Calculated properties

compound & space group & case & method & remark & result \\
\hline
TiMo$_{3}$Ge$_{8}$ & Pm & - & r²SCAN & - & mass per unit volume 7.958 g cm⁻³; mean NN distance 2.599 angstrom; lattice parameter a 6.398 angstrom; unit-cell parameter b 3.444 angstrom; c-axis lattice parameter 8.681 angstrom; β (conventional cell) 90.09 deg \\
Pb$_{4}$Sn$_{3}$Se$_{7}$ & C2/m & point defect Na$_\text{Pb}$ (site 2 of 2), 1 in 12 & r²SCAN & - & lattice parameter a 7.418 angstrom; unit-cell parameter b 4.304 angstrom; c-axis lattice parameter 24.86 angstrom; average nearest-neighbor distance at the 6-coordinate dopant site 3.066 angstrom; volumetric strain based on volume per atom -1.051 % \\
Ca2Zn3 & Immm & (100) surface, 8.8 Å film & HSEsol & - & work function 3.11 eV \\
Cu$_{2}$GeSTe$_{2}$ & Cm & - & PET-OMat-S (machine-learned potential) & - & mean atomic volume 24.4 Å³/atom \\
Ca$_{3}$Sn(0001) & P6$_{3}$/mmc & 11.1 Å film & mBEEF & doubtful: it includes the strain energy of another functional's geometry & E$_{surf}$ 0.66 J/m2 \\
Mg$_{3}$Pb$_{12}$Te$_{2}$S$_{10}$Se$_{3}$ & Cm & close pair & r²SCAN & - & energy of the pair relative to the two isolated defects -0.081 eV \\
K6CuSi2O8 & P-1 & P substituting for O (site 4 of 4), 1 in 16 & vdW-DF2 & doubtful: it includes the strain energy of another functional's geometry & substitutional energy 5.88 eV \\
H2MnOCl2 & Pnma & P substituting for O, 25% P & SCAN & doubtful: the moment doesn't fit the electron count, so bands are partly filled on this k-mesh & M$_{tot}$ per cell 20.2 μB; largest single-site spin moment (m$_{max}$) 4.545 μB \\
Ag$_{2}$CdGeSe$_{2}$Te$_{2}$(110) & Fmm2 & 9.2 Å film & LDA & doubtful: it includes the strain energy of another functional's geometry & E$_{surf}$ 0.49 J/m2 \\
MnGa$_{3}$ & P4$_{2}$/mnm & - & vdW-DF2 & - & magnetic moment per atom 0.25 μB per atom \\
Pt2AuTe3 & P-3m1, No. 164 & (0001) surface plane, t_film = 15.3 Å & GGA-PBEsol & - & E$_{surf}$ 0.35 J/m2 \\
ordered Cd$_{0.2}$Zn$_{0.8}$O(100) & I-4 & 7.3 Å film & HSE & - & E$_{surf}$ 1.46 J/m2 \\
Sc2ZrNiCu2Al3 & Amm2 & neutral C interstitial, 36-atom cell & r²SCAN & - & largest displacement of a host atom 0.166 angstrom \\
MgLa$_{2}$Pd$_{3}$As$_{4}$ & P-4m2 & neutral point defect V$_\text{La}$, 40-atom cell & r²SCAN & - & D(E) averaged from about 0.4 eV below to about 0.4 eV above E$_{F}$ 0.347 states/eV per atom \\
Zr3C2 & R-3m & (11-20) surface, 9.9 Å film & SevenNet-l3i5 (machine-learned potential) & - & E$_{surf}$ 2.16 J/m2 \\
ordered Sn$_{0.5}$Ge$_{0.5}$Te & Fdd2 & neutral point defect Sn$_\text{Ge}$, 32-atom cell & HSE & - & theoretical largest energy gap near the Fermi level 0.533 eV; theoretical highest occupied to lowest unoccupied eigenvalue gap 0.533 eV \\
caesium hexafluoroplatinate(IV) & P-3m1 & (11-20) facet, 9.3 Å film & GGA-PBEsol & - & E$_{vac}$ − E$_{CBM}$ 3.89 eV \\
NiCu$_{4}$ & - & (110) slab, about 8 Å thick ({210} on the underlying cubic axes), with Co for the outermost Cu & vdW-DF-cx & - & magnetic moment per atom 0.48 μB per atom \\
potassium hexafluorophosphate(11-20) & R-3 & 11.0 Å film & HSE & doubtful & VBM depth below vacuum 10.84 eV \\
CrV2MoN4 & P3m1 & (11-20) surface, 6.8 Å film & GGA-PBEsol & - & mean NN distance 1.956 angstrom; separation of the film's two opposite outermost atomic planes 5.413 angstrom; shortest interatomic distance 1.856 angstrom \\
B19 TiPd(100) & - & 6.8 Å film & GGA-PBEsol & - & work function 4.24 eV \\
MgAl$_{2}$Se$_{4}$ & I-42m & point defect Sb$_\text{Se}$, 1 in 20 & HSE & - & theoretical largest energy gap near the Fermi level 1.358 eV; theoretical highest occupied to lowest unoccupied eigenvalue gap 1.358 eV; M$_{tot}$ per cell 1 μB; largest single-site spin moment (m$_{max}$) 0.350 μB \\
cesium sodium iron chloride & I4/mmm & point defect S$_\text{Cl}$, 1 in 18 & mTASK & - & M$_{tot}$ per cell 14 μB; largest single-site spin moment (m$_{max}$) 4.201 μB \\
TaAl(10-10) & P6$_{3}$/mmc & 12.6 Å film & GGA-PBEsol & - & work function 4.43 eV \\
Zr6AlAs2 & P-62m & - & PET-OMat-S (machine-learned potential) & - & arithmetic mean of the Voigt and Reuss shear moduli 51.48 GPa; aggregate Young's modulus Y (VRH) 134.1 GPa; second-order elastic constant C$_{11}$ 186.5 GPa; second-order elastic constant C$_{12}$ 90.16 GPa; second-order elastic constant C$_{13}$ 82.57 GPa; second-order elastic constant C$_{33}$ 145.7 GPa \\
CaScCuSe3 & Cmcm & - & HSE & - & theoretical largest energy gap near the Fermi level 1.504 eV; theoretical highest occupied to lowest unoccupied eigenvalue gap 1.504 eV \\
Sb$_{6}$SSe$_{3}$Te$_{5}$ & Cm & nanosheet, 1 layer & rVV10 & doubtful & VBM depth below vacuum 5.32 eV \\
Ta$_{3}$Al$_{2}$C & P4$_{1}$32 & point defect Cd$_\text{Al}$, 1 in 8 & GGA-PBEsol & - & substitutional energy 0.92 eV \\
Pt$_{5}$NiGeSi$_{2}$(100) & I-4m2 & 5.8 Å film & HSE & doubtful: it includes the strain energy of another functional's geometry & E$_{surf}$ 1.47 J/m2 \\
Cs$_{2}$AuH$_{5}$(100) & I4mm & 9.3 Å film & r²SCAN & - & E$_{vac}$ − E$_{CBM}$ 1.45 eV \\
TiGeO4 & Cm & neutral O vacancy (site 7 of 8), 36-atom cell, from the pure elements & GGA-PBEsol & - & formation energy E$_{f}$ 3.95 eV \\
ordered Hf$_{2.5}$Zr$_{1.5}$N & C2/c & neutral point defect V$_\text{Zr}$ (13-fold site), 40-atom cell, from the pure elements & GGA-PBEsol & - & formation energy E$_{f}$ 2.88 eV \\